Calculations on indium on the silicon site near the interface of a-SiO2 on a-InGaZnO4 (0.3 Å from interface 2 in a-SiO2, coordinated by 4 O) with TASK (remark: one site in one model; involves a charge at which the stack's own anions bond to each other; the same calculation in HSE06 missed its lab check) yield an effective correlation energy U_eff at charge state 0 of 0.82 eV.
Calculations on V_O near the orthorhombic HfO2(100)/amorphous SiO2 interface (interface 2, 3.0 Å deep in orthorhombic HfO2, Hf coordination 4) with DFT-r2SCAN (remark: one site in one model; the same calculation in HSE06 missed its lab check) yield an effective correlation energy U_eff at charge state 0 of 1.24 eV and an effective correlation energy U_eff at charge state -1 of -0.24 eV.
With TASK, we obtain for interstitial H near the monoclinic ZrO2(001)/amorphous SiO2 interface (amorphous SiO2 layer, 0.4 Å away from interface 1, bonded to 1 oxygen when the charge is +1 and to 2 zirconium when it is -1) (remark: one site in one model; the H stays a proton, with its electrons on the stack's own atoms; its depth differs with its charge; the same calculation in HSE06 missed its lab check) an effective correlation energy U_eff at charge state 0 of -1.98 eV.
Calculations on N-doped amorphous Ga-Zn-O (one N_O, Ga:Zn = 1:1) (O site, d(Ga–O) = 1.86, 1.87 Å and d(Zn–O) = 1.93 Å in the defect-free cell) with DFT-HSE06 (remark: a learned potential made the glass; not checked against measurements, and a related check on crystals missed; a single hole may be bound too weakly; one site in one model) yield an effective correlation energy U of 0.78 eV.
Calculations on near-interfacial aluminum vacancy in the Al2O3/Al0.25Ga0.75N(0001) system (in Al0.25Ga0.75N, 3.4 Å from interface 1 (Al0.25Ga0.75N (0001), Ga face, against Al2O3), 4 N neighbours) with DFT-HSE06 (remark: one site in one model; the defect moves or rebonds away from this site; a broken-symmetry spin state; this method missed its lab check) yield an effective correlation energy U_eff at charge state +2 of -0.16 eV and an effective correlation energy U_eff at charge state +1 of 0.11 eV.
With TASK, we obtain for an Al vacancy in the near-interface region of Si3N4 on polar-face Al0.25Ga0.75N (IF 1, metal-face (0001) Al0.25Ga0.75N against Si3N4, depth 3.2 Å in Al0.25Ga0.75N, NN: 4 N) (remark: one site in one model; the defect moves or rebonds away from this site; the same calculation in HSE06 missed its lab check) an effective correlation energy U_eff at charge state -1 of 0.36 eV.
With DFT-HSE06, we obtain for interstitial O near the interface of SiO2 with the polar 4H-SiC faces, (0001) and (000-1) (0.3 Å into 4H-SiC from interface 1, Si face (0001) of 4H-SiC against SiO2, bonded to 1 C + 1 Si at charge 0 and to 4 Si at charge -2) (remark: one site in one model; its depth differs with its charge; this method missed its lab check) an effective correlation energy U_eff at charge state -1 of -5.03 eV.
With DFT-HSE06, we obtain for N-doped amorphous In-Zn-O (one N_O, In:Zn = 1:2) (nearest neighbors of the original O atom: Zn (1.94 Å), In (2.17 Å), In (2.17 Å), Zn (2.32 Å)) (remark: a learned potential made the glass; not checked against measurements, and a related check on crystals missed; a single hole may be bound too weakly; one site in one model; includes a lasting rearrangement of the glass) an effective correlation energy U of 0.65 eV.
Calculations on a vacant Ge site near the interface between a pseudomorphic Si0.5Ge0.5 layer and its Si(001) substrate (in Si0.5Ge0.5, 2.1 Å from interface 1, bonded to 4 Si atoms) with TASK (remark: one site in one model; a nearby site is lower; a lower state of another sort isn't counted; not converged with the cell's size; the same calculation in HSE06 missed its lab check) yield an effective correlation energy U_eff at charge state -1 of -0.09 eV.
With HISS, we obtain for a Ga vacancy near the interface of pseudomorphic Al0.25Ga0.75N on GaN(0001) (4.2 Å into the Al0.25Ga0.75N from interface 1, the Ga face, (0001), of GaN against Al0.25Ga0.75N, at a site bonded to 4 N) (remark: one site in one model; the defect moves or rebonds away from this site; not converged with the cell's size; the same calculation in HSE06 missed its lab check) an effective correlation energy U_eff at charge state +3 of 0.88 eV.
With TASK, we obtain for nitrogen on the oxygen site near the interface of a-Al2O3 on a-InGaZn4O7 (distance to interface 1 = 0.0 Å, in a-Al2O3, nearest neighbors 2 × Al, 2 × Zn) (remark: one site in one model; includes a wider rearrangement of the stack; not converged with the cell's size; the same calculation in HSE06 missed its lab check) an effective correlation energy U_eff at charge state +2 of 0.79 eV and an effective correlation energy U_eff at charge state +1 of 0.22 eV.
With HISS, we obtain for interstitial O near the interface of amorphous HfO2 on monolayer MoS2 (0.1 Å into the monolayer MoS2 from interface 2, bonded to 3 Hf at charge +2, bonded to 3 Hf at charge -2) (remark: one site in one model; includes a wider rearrangement of the stack; the defect moves or rebonds away from this site; the same calculation in HSE06 missed its lab check) an effective correlation energy U_eff at charge state +1 of -1.18 eV.
With HISS, we obtain for V_Ga near the interface of pseudomorphic Al0.5Ga0.5N on GaN(0001) (in GaN, 3.6 Å from interface 1 (GaN (0001), Ga face, against Al0.5Ga0.5N), 4 N neighbours) (remark: one site in one model; the defect moves or rebonds away from this site; includes a wider rearrangement of the stack; the same calculation in HSE06 missed its lab check) an effective correlation energy U_eff at charge state +3 of 0.85 eV.
Calculations on H_i point defect near the interface of a-Al2O3 on a-Si3N4 (amorphous Si3N4 layer, 2.4 Å away from interface 2, bonded to 1 nitrogen when the charge is +1 and to 1 silicon when it is -1) with DFT-HSE06 (remark: one site in one model; not converged with the cell's size; its depth differs with its charge; this method missed its lab check) yield an effective correlation energy U_eff at charge state 0 of -3.83 eV.
With DFT-HSE06, we obtain for Ga on As's site near the interface of Al2O3 on As-terminated GaAs(001) (6.5 Å into the GaAs from interface 2, the lower As-terminated (001) face of GaAs against Al2O3, at a site bonded to 4 Ga) (remark: one site in one model; not converged with the cell's size; this method missed its lab check) an effective correlation energy U_eff at charge state 0 of 0.50 eV and an effective correlation energy U_eff at charge state -1 of 0.34 eV.
Calculations on zinc on the aluminum site near the interface of a-Al2O3 on a-InGa3Zn2O8 (2.0 Å from interface 2 in a-Al2O3, coordinated by 4 O) with DFT-HSE06 (remark: one site in one model; involves a charge at which the stack's own anions bond to each other; not converged with the cell's size; this method missed its lab check) yield an effective correlation energy U_eff at charge state 0 of -0.10 eV.